Calculated properties

Formula & System & Functional & Remark & BE(Hf 4f7/2) relative to E_vac of the surface prior to adsorption (single-line experimental calibration) [eV] \\
\hline
hydroxylated monoclinic HfO2(-111), with 2.3 terminal OH, 2.3 bridging OH and 2.3 H2O per nm² & surface Hf atom (bonded to 6 O, and to O of the adsorbate; 2.0 Å below the adsorbate-free surface's top heavy atom) beside intact adsorbed Mo(CO)6, coverage 0.76 per nm² & PBEsol ΔSCF on r²SCAN+rVV10 geometries & its lab check passed, but had no case like this; its calibration, in a metal, may not carry over; less sure for a transition metal in a compound & 20.80 \\